First-principles data

BN (F-43m), Hf on B's site by hybrid DFT (HSE06) → minimum Hf–N interatomic distance in charge state +1 1.89 Å, Δr(Hf) from the lattice site, q = +1 0.03 Å, minimum Hf–N interatomic distance in charge state 0 1.87 Å, Δr(Hf) from the lattice site, q = 0 0.19 Å
Ta$_{3}$N$_{5}$ (Cmcm, no. 63), substitutional Hf on the Ta site, at the 4c position, 6 × N at ⟨d⟩ = 2.08 Å by hybrid DFT (HSE06) → minimum Hf–N interatomic distance in charge state +3 2.09 Å, Δr(Hf) from the lattice site, q = +3 0.16 Å, minimum Hf–N interatomic distance in charge state -1 2.12 Å, Δr(Hf) from the lattice site, q = -1 0.01 Å
wurtzite AlN, substitutional Hf on the Al site by hybrid DFT (HSE06) → minimum Hf–N interatomic distance in charge state +1 2.02 Å, Δr(Hf) from the lattice site, q = +1 0.07 Å, minimum Hf–N interatomic distance in charge state 0 2.03 Å, Δr(Hf) from the lattice site, q = 0 0.16 Å, minimum Hf–N interatomic distance in charge state -1 2.11 Å, Δr(Hf) from the lattice site, q = -1 0.37 Å
beta-Si$_{3}$N$_{4}$ (P6$_{3}$/m, no. 176), substitutional Hf on the Si site by DFT (r2SCAN) (remark: this charge state isn't settled) → minimum Hf–N interatomic distance in charge state +1 1.96 Å, Δr(Hf) from the lattice site, q = +1 0.15 Å
InAl7N8 (Cm), Hf on Al's site, an ordered alloy, on the 4b site with 4 N neighbours at a mean 1.89 Å by hybrid DFT (HSE06) → minimum Hf–N interatomic distance in charge state +1 2.00 Å, Δr(Hf) from the lattice site, q = +1 0.04 Å, minimum Hf–N interatomic distance in charge state 0 2.03 Å, Δr(Hf) from the lattice site, q = 0 0.13 Å